Simulation summary

Task: estimate the SevenNet-0+D3(BJ) (machine-learned potential) result for rhombohedral SiSbSe<sub>3</sub> [R-3, no. 148].
Answer: bulk modulus B 25 GPa

Task: estimate the SevenNet-0 (machine-learned potential) result for monoclinic PdAu<sub>3</sub>Al [C2/m, no. 12].
Answer: bulk modulus B 125 GPa

Task: estimate the PET-OMat-S (machine-learned potential) result for tetragonal Ti<sub>2</sub>W<sub>2</sub>Ru<sub>6</sub>CoNi<sub>5</sub> [I-42m, no. 121].
Answer: bulk modulus B 236 GPa

Q: What does rVV10 give for triclinic VSnSe<sub>4</sub> [P-1, no. 2] (remark: doubtful: it relaxed to a cell whose proportions differ from the given one's by over 8%)?
A: The bulk modulus B is 40 GPa.